[LDA] monoclinic In₄P₂AsSb (Pm, #6), +0.75% [001] uniaxial strain: calculated band-gap energy = 0.00 eV
[HSE06@PBE] W₂MoS₅Se, nanosheet, uniaxial strain εxx = -1%, x ∥ shortest lattice vector (remark: doubtful): electron affinity χ = 3.59 eV